Computed values

With r²SCAN+rVV10, we obtain for Sr₂ZnBiAs (strontium zinc bismuth arsenide) (P2₁/m, monoclinic) a mean net atomic charge of Sr from Bader analysis of 1.43 e, a mean net atomic charge of Zn from Bader analysis of 0.07 e, a mean net atomic charge of Bi from Bader analysis of -1.29 e and a mean net atomic charge of As from Bader analysis of -1.63 e.